DFT (r2SCAN) gives tetragonal NiIrO4 (I4_1md, #109) a highest magnetic moment on any atom of 1.07 μB, a μ_0M_s of 0.20 T, a spin polarization ratio at the Fermi energy (absolute value) of 19 % and a magnetic energy difference ΔE = E_other − EFM (lowest-energy other order) of 15 meV per magnetic atom. r2SCAN+rVV10 gives monoclinic BaSn3S4 (Pm, #6) an average volume per atom of 26.4 Å³/atom.